{"compound": "LiPr2(CN2)2F3", "space_group": "C2/c, no. 15", "method": "DFT-r2SCAN", "atomic volume [Å³ per atom]": 12.3}
{"compound": "BiNb3O9", "space_group": "P21/m, no. 11", "method": "r²SCAN, harmonic", "lowest optical phonon frequency ω_opt(Γ) in r2SCAN (< 0 if imaginary) [cm-1]": -220, "highest Γ-point phonon frequency without LO-TO splitting (r2SCAN) [cm-1]": 925, "DFT (r2SCAN) frequency of the lowest-lying period-doubling lattice mode (imaginary taken as negative) [cm-1]": -216, "most negative vibrational frequency with the r2SCAN meta-GGA (0 if all frequencies are real) [cm-1]": -220, "r²SCAN maximum phonon frequency ω_max [cm-1]": 936}